Computed values

freestanding anatase (I41/amd) TiO2 (112) slab with 6 cation layers, with 4 H2O taken up on each face per 29 Å² cell; r2SCAN+rVV10 (remark: not checked against measurements); mean cation Bader charge in cation layer 1 (counted from the surface, mean of both faces): 2.35 e; mean cation Bader charge in cation layer 2 (counted from the surface, mean of both faces): 2.36 e; mean cation Bader charge in cation layer 3 (counted from the surface, mean of both faces): 2.36 e
AlMe2(OiPr) adsorbed on amorphous HfO2 with 6.7 OH per nm², coverage 0.84 per nm², intact; RPBE-D3//r2SCAN+rVV10 (remark: not checked against measurements; one small patch, and a learned potential made the glass; counts from the monomer, though the vapour can be largely dimers); adsorption energy (negative if bound): -2.23 eV
amorphous Ga-Zn oxide (Ga:Zn = 2:1), Ga atom (bonded to 4 O; 3.49 Å from the defect) at an O vacancy holding one H (charge -1; as H on metal; the missing O was bonded to 3 Ga; nearest metals Ga at 1.4 Å, Ga at 1.6 Å, Ga at 2.2 Å, Ga at 3.4 Å and Zn at 3.4 Å); DFT (r2SCAN) (remark: not checked against measurements; a learned potential made the glass; metals trap two of the electrons, and in HSE06 such forms are almost never as stable as charge +1; without the cell's charged background, about 0.2 eV higher per unit of positive charge; with the core hole its sign may differ); initial-state Ga 1s binding-energy shift (relative to its element's mean in the defect-free film): -0.10 eV; initial-state Ga 1s binding-energy shift (relative to the same atom without the defect): -0.31 eV
OSG (SiCOH) with a Si-CH2-Si to Si-O-Si ratio of 1:3 (Si32C16O48H32 cell), reaction Si-C + HCl → Si-Cl + H-C of one molecule with one Si-C bond, at one 1.9 Å bond picked for a low product, with the attacked Si bonded to 1 O and 3 C, and the leaving C to 2 H and 2 Si at angles of 108°, 109° and 117° to the bond; rev-vdW-DF2 on r2SCAN+rVV10 geometries (remark: not checked against measurements; the glass is a bond-switching model); energy of the molecule beside the bond before it reacts (relative to the free gas and the empty glass): -0.13 eV
MnP-type NiSi (Pnma), vanadium (V, which isn't a vacancy) on Ni's site; DFT (r2SCAN) (remark: not checked against measurements); relaxation volume: 6.1 Å³; local moment on the solute: 0.7 μB; change in the total moment from the defect: 1.1 μB; slope of the formation energy with tensile biaxial strain in the (001) plane: -14 meV/%; slope of the formation energy with tensile strain under uniaxial stress along [100]: -43 meV/%
gaseous P(OiPr)3; PBE0-D3(BJ); shortest P-O distance (centre to ligand): 1.606 Å; longest P-O distance (centre to ligand): 1.643 Å; intrinsic atomic orbital charge on the central P: 1.23 e; Bader charge on the central P: 2.30 e
Si-O cleavage by HF(aq) in SiH(SiH3)2-OH (cluster model of Si), 3 further explicit waters, etchant at 1 mol/L, associative path; ωB97M-V/SMD//B3LYP-D4 (remark: this method missed its lab check; in ωB97M-V/SMD it lies below a neighboring minimum, so is no barrier from that side); Gibbs energy of the first transition state relative to the separated reactants (Si-F forms and 2 H transfers, 25 °C): 55.5 kJ/mol; Gibbs energy of the second transition state relative to the separated reactants (Si-O breaks and 2 H transfers, 25 °C): 58.9 kJ/mol
ε-NiIn (P6/mmm); DFT-PBEsol (remark: not checked against measurements); squared Drude plasma energy (along a): 9.04 eV²; squared Drude plasma energy (along c): 60.0 eV²
silicon oxidation by aqueous H2O2 in the cluster approximation (Si-Si bond of Si(SiH3)2(OH)-SiH3), no further explicit waters, etchant at 1 mol/L, one-step oxidation; ωB97M-V/C-PCM//B3LYP-D4 (remark: this method missed its lab check); Gibbs energy of the reactant complex relative to the separated reactants (25 °C): 23.0 kJ/mol; Gibbs energy of the product complex relative to the separated reactants (25 °C): -513.0 kJ/mol
gas-phase reaction Hf(nPr)(OMe)3 → Hf(OMe)3 + nPr; r2SCAN-D4//PBE0-D3(BJ) (remark: not checked against measurements); bond dissociation enthalpy at 298 K: 275.1 kJ/mol
gas-phase dissociative ionization e⁻ + CH2=CHCN → CHCHCN⁺ (rearranged) + H + 2 e⁻, parent molecule: acrylonitrile; CCSD(T)//ωB97X-D3(BJ); thermochemical threshold energy at 0 K: 13.83 eV
Mo(321): cyclo[CCHCH(O)CHCHCH]* → cyclo[CCCH(O)CHCHCH]* + H*; harmonic transition-state theory on RPBE//rev-vdW-DF2; log10 of the forward rate constant in s⁻¹ (200 °C): 11.6; log10 of the forward rate constant in s⁻¹ (300 °C): 11.9; log10 of the forward rate constant in s⁻¹ (400 °C): 12.2; log10 of the backward rate constant in s⁻¹ (300 °C, per site at unit coverages): 3.0